DFT results

[r2SCAN-D4//PBE0-D3(BJ)] gas-phase reaction W(vinyl)Cl5 → WCl5 + vinyl (remark: not checked against measurements; spin-orbit coupling is treated only roughly): BDE_298 = 142.6 kJ/mol
[ωB97M-V//ωB97X-D3(BJ)] the gas-phase dissociation GeHCl2⁻ → GeCl2⁻ + H (remark: not checked against measurements): energy of dissociation at 0 K = 2.86 eV
[LDA] Al-doped rutile TiO2 with 2 Al replacing Ti and 1 O vacancy per 8 formula units, film orientation: (101), in-plane lattice: clamped to IrO2, space group: P1, configuration: lowest in energy found (remark: not checked against measurements): theoretical electronic band gap = 2.15 eV
[ωB97M-V//ωB97X-D3(BJ)] the gas-phase ion-pair formation e⁻ + CrO2Me2 → CrO2Me⁻ + CH3⁺ + e⁻ (remark: not checked against measurements; unsure, as CCSD(T) disagrees): 0 K thermochemical threshold energy = 9.01 eV
[B2GP-PLYP-D3(BJ)//ωB97X-D3(BJ)] gas-phase dissociative electron attachment e⁻ + SiH3(OtBu) → SiH2(OtBu) + H⁻ (remark: not checked against measurements): 0 K thermochemical threshold energy = 3.32 eV
[r2SCAN+rVV10] α-AlF3(01-12) with one added AlF3 unit, reaction Al* + 3 F* + 2 H(Me2amd)(g) → AlF(Me2amd)2(g) + 2 HF(g) (Me2amd = N,N'-dimethylacetamidinate) at the added Al atom (originally bonded to 5 F), 1.92 nm² cell (remark: this method missed its lab check on which materials etch): overall reaction energy per atom removed = 3.71 eV
[HSE06-D3(BJ)//r2SCAN+rVV10] otherwise clean GaAs(001)-β2(2×4), reaction PH2* → PH* + H* (decomposition of an adsorbed fragment; the group's H moves to a surface As atom that is three or more bonds from its site, and its P atom bonds to a surface Ga atom that is two bonds from its site) at a threefold atom at the trench's edge and the dimer atom that it bears (Ga-PH2 and As-H), 2.55 nm² cell (remark: r2SCAN+rVV10 missed its lab check on barriers): forward activation energy = 1.00 eV, energy barrier of the reverse step = 0.21 eV
[r2SCAN+rVV10//rev-vdW-DF2] the reaction Al(CH3)3Cl* → Al(CH3)2Cl* + CH3* on Al/Ni-terminated NiAl(110) (remark: this method puts whole depositions too far uphill): surface reaction energy ΔE, each adsorbate in its own cell = -0.71 eV
[r2SCAN+rVV10//rev-vdW-DF2] SiCl4 adsorbed on the Cu(111) surface (remark: the same calculation in rev-vdW-DF2 missed its lab check): ΔE_ads (negative for stable adsorption) = -0.52 eV, energy of formation from HCl(g), SiH4(g) and H2(g) = -3.84 eV
[HSE06-D3(BJ)//r2SCAN+rVV10] hydroxylated m-ZrO2(-111) slab carrying 4.5 bridging OH per nm², reaction Hf(OtBu)4 → Hf(OtBu)3* + OtBu* (Hf(OtBu)4 = tetrakis(tert-butoxo)hafnium), supercell area of 1.33 nm² (remark: r2SCAN+rVV10 missed its lab check on barriers; a lower path may exist; crowded by its periodic images; the saddle may be that of another motion): ETS − E(separated reactants) = -1.80 eV
[r2SCAN] beta-trisilicon tetranitride (space group P63/m, hexagonal), Ca incorporated on the Si sublattice, q = -2: Ca displacement from the ideal lattice site = 0.19 angstrom
[B2GP-PLYP-D3(BJ)//ωB97X-D3(BJ)] gas-phase dissociative ionization e⁻ + SiF3(NHMe) → SiF2(NHMe)⁺ + F + 2 e⁻ (remark: not checked against measurements): 0 K thermochemical threshold energy = 14.19 eV
[PBEsol] Al0.67Sc0.33N in the NaCl (B1) structure containing 16.7% indium on the metal sites, cell and ions relaxed to zero stress, single Al24Sc16In8N48 SQS cell (remark: not checked against measurements): unit-cell edge length a = 4.320 angstrom
[r2SCAN+rVV10//rev-vdW-DF2] atomic Br adsorbed on Si-terminated tetragonal MoSi2(112) (remark: the same calculation in rev-vdW-DF2 missed its lab check on binding energies): harmonic-oscillator adsorption free energy at 10 Pa, 200 °C = -2.39 eV, harmonic-oscillator adsorption free energy at 10 Pa, 300 °C = -2.19 eV, harmonic-oscillator adsorption free energy at 10 Pa, 400 °C = -1.99 eV
[ωB97M-V//ωB97X-D3(BJ)] F atom elimination from CH2FCF3 upon gas-phase electron capture to leave the CF3CH2⁻ anion, parent molecule: 1,1,1,2-tetrafluoroethane (remark: not checked against measurements): 0 K thermochemical threshold energy = 3.24 eV
[r2SCAN on r2SCAN+rVV10 geometries] amorphous SiO2 of low density, one N2 molecule, at one cell's lowest site, centred 3.26 Å from the nearest atom of the undisturbed glass, closest contact N to O 3.26 Å (remark: not checked against measurements; the glass is a bond-switching model): dissolution energy (referenced to the free gas, negative if favorable) = -0.09 eV